| crystal | symmetry | case | theory | remark | result |
|---|---|---|---|---|---|
| the gas-phase silylation SnCl2 + SiHCl3 → Sn(SiCl3)Cl + HCl | - | - | PBE0-D3(BJ)//ωB97X-D3(BJ) | not checked against measurements | reaction enthalpy at 298 K 116.6 kJ/mol |
| antipolar orthorhombic (Pbca) Hf$_{0.5}$Zr$_{0.5}$O$_{2}$ doped with 6.25 cat.% Al, charge-compensated by oxygen vacancies on 1.56% of the O sites | - | epitaxially strained to the (001) plane of the polar phase at +1% biaxial strain, in its own lowest-energy orientation, single Hf$_{15}$Zr$_{15}$Al$_{2}$O$_{63}$ SQS | PBEsol | not checked against measurements | shortest edge of the pseudocubic cell 4.954 Å; middle edge of the pseudocubic cell 5.065 Å; longest edge of the pseudocubic cell 5.283 Å |
| C | Fd-3m | Os on C's site, charge +1, spin 1/2, about D2d symmetry, nucleus: Os with 12 C at 1.83 to 2.59 Å, part of the defect and with the most spin | r2SCAN on HSE06 geometries | another electronic state than HSE06's | net spin on the atom (in its Voronoi cell) 0.688 electrons |
| alpha-GaN | - | Mn–B complex (MnGa–BGa), q = +2, S = 1, approx. Cs point group | DD-PBE0 on HSE06 geometries | - | net spin on all the B atoms 0.00 electrons; net spin on all the Ga atoms 0.09 electrons; net spin on all the Mn atoms 2.03 electrons; net spin on all the N atoms -0.12 electrons |
| free monolayer of h-BN | - | one impact of a neutral 50 eV Ar atom, incident at 30° from the normal, on a line that passes 1.01 Å from N at the top and 0.24 Å from B at the top, slab at 0 K, at the moment of the greatest force on the projectile | RPBE on r2SCAN geometries | not checked against measurements; one trajectory, not a mean | potential energy (relative to the slab at rest and the projectile far away) 17.11 eV |
| cubic Y$_{2}$O$_{3}$ | - | vacancy–Ca complex (VO–CaY), charge 0, spin 1/2, on the Y site with 6 O at a mean 2.28 Å, about C1 symmetry, nucleus: Y with 5 O at 2.17 to 2.31 Å, 3.71 Å from the atom with the most spin | r2SCAN on HSE06 geometries | - | net spin on the atom (in its Voronoi cell) 0.128 electrons |
| O vacancy near the interface of SiO$_{2}$ on Si$_{0.75}$Ge$_{0.25}$(001) at the in-plane lattice constant of Si | - | 5.7 Å into the amorphous SiO2 from interface 1, total charge 0, reaction: Si-Si + HCl → Si-Cl + H-Si | HSE06 | one path at one site in one model; an end point may not be fully relaxed; may include a change elsewhere in the stack; the reactants have a lower arrangement; not checked against measurements | reaction energy (final less initial state) -1.41 eV |
| gas-phase dissociative electron attachment e⁻ + Ti(OMe)4(NHMe2) → Ti(OMe)4⁻ + HNMe2 | - | - | PBE0-D3(BJ)//ωB97X-D3(BJ) | not checked against measurements | thermochemical threshold energy at 0 K 0.23 eV |
| the reaction Ni(tmeda)Cl2* → Ni(CH3N(CH3)CH2CHN(CH3)CH3)Cl2* + H* on Ni/Si-terminated NiSi(010) (axes b < a < c) | - | tmeda: tetramethylethylenediamine | RPBE//rev-vdW-DF2 | the surface itself rearranges; may be bound too weakly, as this method favours another spin; the path may rise further; a lower path, on which other bonds change too, may exist; it probably has a faster way to split; may include a sideways shift of the top layer, which this method favours; only an estimate, as no saddle converged; further bonds break past the saddle | activation barrier from the adsorbed reactant 1.19 eV |
| isolated ZnO(0001) slab of 6 cation planes built from the P6_3mc wurtzite phase | - | OH⁻/H⁺ adsorbed on the positive/negative polar surface, 2 of each per 2×2 supercell of area 36 Å² | PBEsol on r2SCAN+rVV10 geometries | not checked against measurements; the bare film is only metastable | energy change from the bare film (per pair of charges put on the faces, taking up H2O, negative if favorable) -2.694 eV |
| β-Si$_{3}$N$_{4}$(0001) surface with 6.0 NH$_{2}$ and 6.0 NH groups per nm² | - | Ru atom (in a molecule with no bond to the surface; bonded to 10 C) of intact adsorbed Ru(EtCp)2, adsorption density 0.67 nm⁻² | PBEsol ΔSCF on r2SCAN+rVV10 geometries | its lab check passed, but had no case like this; its calibration, in a metal, may not carry over; less sure for a transition metal in a compound | core-level Ru 3d5/2 binding energy (from the vacuum level of the adsorbate-free surface, calibrated to one measured line) 284.62 eV |
| H-terminated Si(100)-(2×1) (one H per dimer atom) | - | band of the antisymmetric C-H stretch of CH3 bonded to O (mixed with the symmetric C-H stretch of CH3 bonded to C; 2 modes per cell) at the reacting site after the step Si-H* + Hf(MeCp)2Me(OMe) → Si-Hf(MeCp)2(OMe)* + CH4, supercell cross-section 1.2 nm² | r2SCAN+rVV10 | the product may have lower forms | harmonic wavenumber (intensity-weighted mean) 3034 cm-1; anharmonic wavenumber (Morse estimate) 2898 cm-1; harmonic wavenumber with D in place of H 2250 cm-1 |
| elementary step HCOOH* → COOH* + H* on CH$_{2}$CHCHCH$_{2}$-covered Ru(0001) with 2.0 preadsorbed CH$_{2}$CHCHCH$_{2}$ per nm² | - | cell cross-section 1.02 nm^2 | harmonic transition-state theory on optB88-vdW//rev-vdW-DF2 | the same calculation in rev-vdW-DF2 missed its lab check on clean surfaces' barriers | log10 of the forward rate constant in s⁻¹ (200 °C) 9.5; log10 of the forward rate constant in s⁻¹ (300 °C) 10.0; log10 of the forward rate constant in s⁻¹ (400 °C) 10.4; log10 of the backward rate constant in s⁻¹ (300 °C, per site at unit coverages) 2.8 |
| HF attack on a Si(OH)$_{2}$F-OSi(OH)$_{3}$ cluster representing SiO$_{2}$ with Si–O bond rupture in aqueous medium | - | no further explicit waters, etchant at 1 mol/L, associative path | DLPNO-CCSD(T)/CBS//B3LYP-D4 plus ωB97M-V/SMD solvation | this method missed its lab check; the change with temperature is unreliable | log10 of the Eyring rate per bond in s⁻¹ (80 °C, 1 mol/L of etchant) -3.7 |
| rock-salt MgO | - | Fe$_\text{i}$ diffusion, path: the lowest for long-range travel, charge 0 | HSE06 | not checked against measurements | migration barrier 0.08 eV |
| bare Mo(110) | - | band of the bend of OH bonded to three Mo (the lower in wavenumber of 2 such; one mode per cell) at the reacting site before the step OH* → O* + H* (earlier: OH is adsorbed alone), 1.1 nm² cell | rev-vdW-DF2 | not checked against measurements | infrared intensity (per cell, field normal to the surface) 0.9 km/mol |
| bare RuAl(110) | - | surface Ru atom (bonded to 6 Al and 4 Ru, and to C of the adsorbate; 0.1 Å above the adsorbate-free surface's top heavy atom; one of 4 alike) beside intact adsorbed MgCp2, coverage 1.00 per nm² | r2SCAN on r2SCAN+rVV10 geometries | partly dissociated, with a bond stretched by over 18%; at best metastable, as a reacted form is lower | Bader charge of Ru (ground state) -1.62 e; Bader charge of Ru (with the core hole, counting its charge) -1.47 e |
| the aqueous cleavage of the Ti-O bond of Ti(OH)3-OSi(OH)3 (a cluster model of a silicate of Ti) by HF | - | 3 further explicit waters, etchant at 1 mol/L, a path on which the metal first binds the new group | ωB97M-V/SMD//B3LYP-D4 | this method missed its lab check; includes the metal's uptake of water; the metal may hold too few waters; forms with a further bridge, which can be much lower, were left out | electronic energy of the product complex relative to the separated reactants -92.4 kJ/mol |
| CoH(PF$_{3}$)$_{4}$ adsorbed on Si-terminated CoSi$_{2}$(111) precovered with 8.1 H per nm² | - | cell cross-section 1.49 nm^2 | r2SCAN+rVV10//rev-vdW-DF2 | the same calculation in rev-vdW-DF2 missed its lab check on clean surfaces; the layer has a lower arrangement that the search missed | adsorption energy (negative if bound) -0.73 eV; change in adsorption energy from the clean surface (positive if weaker) -0.12 eV |
| HfF4(100) | - | ligand transfer F* + TiCl4 → Cl* + TiFCl3, which hands Cl to a top Hf atom (originally bonded to 6 F; already with 2 Cl in place of as many F), 1.52 nm² cell | RPBE//r2SCAN+rVV10 | not checked against measurements; other bonds change too | reaction energy (from the separated reactants to the separated products) 1.02 eV; reaction energy (from the separated reactants to the adsorbed products, before desorption) 1.18 eV; desorption energy of the gaseous product -0.16 eV |
| tantalum silicide Ta$_{2}$Si | #140 | unsupported nanowire of diameter 0.83 nm with its axis along [100], made, longitudinal transport at 300 K, one 21-atom Ta$_{14}$Si$_{7}$ unit per period | PBEsol on rescaled r2SCAN geometries | not checked against measurements; functionals differ widely on its moments | ballistic conductance 1.97 G₀; ballistic conductance per cross-sectional area 0.282 ×10¹⁵ S/m²; ratio to the bulk's ballistic conductance per area 0.714; ratio to the bulk's conductivity (at the same constant relaxation time) 0.492 |
| glassy Ga$_{2}$O$_{3}$ | - | O atom (neighbours Ga at 1.84 Å (which has 4 O), Ga at 1.85 Å (4 O), Ga at 2.13 Å (5 O)), quenched sample no. 7, free of defects | r2SCAN ΔSCF | not checked against measurements; a learned potential made the glass | core-level O 1s binding-energy shift (relative to its element's mean in the defect-free film) -0.07 eV |
| Hf(NH$_{3}$)I* fragmentation step giving HfI* + NH$_{3}$* on a HfN(100) slab with an Hf/N mixed termination | - | - | harmonic transition-state theory on RPBE//rev-vdW-DF2 | the saddle is mainly another motion than the bond's breaking | log10 of the forward rate constant in s⁻¹ (200 °C) 5.7; log10 of the forward rate constant in s⁻¹ (300 °C) 6.7; log10 of the forward rate constant in s⁻¹ (400 °C) 7.5; log10 of the backward rate constant in s⁻¹ (300 °C, per site at unit coverages) 9.5 |
| single Cu adatom on bare C54-TiSi2(001) | - | - | r2SCAN+rVV10 | this method missed its lab check on metal adatoms; a lower site may have been missed; the adatom is metastable, as it's lower once it enters or rearranges the surface; the thin slab distorts; the surface is metastable, as it has a lower form | adsorption energy from the free atom (negative if bound) -4.383 eV |
| gaseous RuCp(allyl)(CO) | - | name: (allyl)(carbonyl)(cyclopentadienyl)ruthenium | binary-encounter-Bethe (BEB) theory on G0W0 levels//ωB97X-D3(BJ) | not checked against measurements | total electron-impact ionization cross section at 50 eV 28.7 Å²; total electron-impact ionization cross section at 70 eV 30.2 Å²; total electron-impact ionization cross section at 100 eV 29.4 Å²; total electron-impact ionization cross section at 200 eV 23.4 Å²; total electron-impact ionization cross section at 500 eV 13.8 Å²; total electron-impact ionization cross section at 1000 eV 8.40 Å² |
| α-quartz SiO$_{2}$(0001) with 9.7 geminal silanols per nm², Cl-substituted at 6.3 OH sites per nm² | - | one impact of a neutral 50 eV Ar atom, incident along the normal, aimed at a point 0.1 Å from the highest Si atom, on a line that passes 1.97 Å from Cl 2.7 Å above the top and 1.32 Å from H 1.7 Å above the top, slab at 0 K, at the moment of the greatest force on the projectile | r2SCAN molecular dynamics | one trajectory, not a mean | force on the projectile 42.5 eV/Å; distance from the projectile to the nearest Si atom 1.62 Å; depth of the projectile (below the host's highest atom, negative above it) -0.35 Å |
| gaseous Ca(OH) | - | name: hydroxocalcium | binary-encounter-Bethe (BEB) theory on G0W0 levels//ωB97X-D3(BJ) | not checked against measurements | electron-impact ionization rate coefficient (Maxwellian electrons, kT = 2 eV) 3e-15 m³/s; electron-impact ionization rate coefficient (Maxwellian electrons, kT = 3 eV) 1e-14 m³/s; electron-impact ionization rate coefficient (Maxwellian electrons, kT = 5 eV) 3.2e-14 m³/s; electron-impact ionization rate coefficient (Maxwellian electrons, kT = 10 eV) 8.9e-14 m³/s |
| polar orthorhombic (Pca21) HfO$_{2}$ with Gd on 6.25% of the cation sites and compensating vacancies on 1.56% of the O sites | - | (111) thin film, in-plane biaxial strain -1%, one Hf$_{30}$Gd$_{2}$O$_{63}$ quasirandom supercell, homogeneous ferroelectric switching along the Pbcm path in which O²⁻ penetrates the cation planes | LDA | the same calculation in r2SCAN+rVV10 missed its lab check; real films switch at far lower fields | intrinsic coercive field from the path's steepest slope (forward) 18.6 MV/cm; intrinsic coercive field from the path's steepest slope (backward) 18.2 MV/cm |
| hexagonal La$_{2}$O$_{3}$(0001) hydroxylated to 10.0 OH/nm² | - | reaction O-Zr(C5H5)(NMe2)2* + H2O → O-Zr(C5H5)(NMe2)(OH)* + HNMe2 (co-reactant's ligand exchange; following O-H* + ZrCp(NMe2)3 → O-Zr(C5H5)(NMe2)2* + HNMe2; the grafted Zr is bonded to one O and one OH of the surface), periodic surface cell, 1.20 nm² | transition-state theory on r2SCAN+rVV10 | this method missed its lab check on barriers; the barrier may be largely the molecule's release from another site | log10 of the rate constant of crossing the barrier in s⁻¹ (from the adsorbed state, 100 °C) 8.8; log10 of the rate constant of crossing the barrier in s⁻¹ (from the adsorbed state, 200 °C) 9.8; log10 of the rate constant of crossing the barrier in s⁻¹ (from the adsorbed state, 300 °C) 10.4; log10 of the rate constant of crossing the barrier in s⁻¹ (from the adsorbed state, 400 °C) 10.9 |
| Zn2SnO4 (P4122) with Ce on 25% of the Sn sites (3.1×10²¹ cm⁻³) | - | periodic array of neutral dopants, at the undoped r2SCAN lattice, no spin-orbit coupling | LAK on r2SCAN geometries | not checked against measurements | computed mean energy of the Ce f level in the gap (above the valence band edge) 2.36 eV; computed bottom of the Ce f level in the gap (above the valence band edge) 2.35 eV; computed top of the Ce f level in the gap (above the valence band edge) 2.37 eV; filling of the Ce f level in the gap 0.0 %; share on Ce of the Ce f level in the gap 99 % |
| wurtzite-type Zn$_{0.67}$Mg$_{0.33}$O(0001) capacitor with Si-terminated CoSi$_{2}$(111) electrodes at zero bias | - | 8 cation planes thick, ordered alloy with zigzag chains of the rarer cation, fluorite-type CoSi2 strained to fit the film, single domain | r2SCAN+rVV10 | not checked against measurements | mean out-of-plane polar cation-anion offset in the bulk 0.61 Å |
| amorphous In-Zn oxide (In:Zn = 1:1) | - | O atom (bonded to 2 In and 2 Zn; 3.61 Å from the defect) at an O vacancy with one H 2.0 Å away (charge -1; as H on metal; the missing O was bonded to 1 In and 3 Zn; the metals nearest to the vacant site are In at 1.6 Å, Zn at 1.9 Å, Zn at 2.1 Å, Zn at 2.6 Å and Zn at 3.3 Å) | r2SCAN | such values missed their lab check; a learned potential made the glass; it may ionize in a larger cell; metals trap two of the electrons, and in HSE06 such forms are almost never as stable as charge +1 | quadrupole coupling C_Q of ¹⁷O 3.65 MHz; field-gradient asymmetry η 0.49 |